Computed values

## stibnite (antimony sulfide), $\mathrm{As_{i}}$
r2SCAN+rVV10 results
minimum As–S interatomic distance in charge state +5: 2.17 Å
minimum As–S interatomic distance in charge state +3: 2.19 Å
minimum As–S interatomic distance in charge state +1: 2.23 Å
minimum As–S interatomic distance in charge state -1: 2.18 Å
minimum As–S interatomic distance in charge state -3: 2.25 Å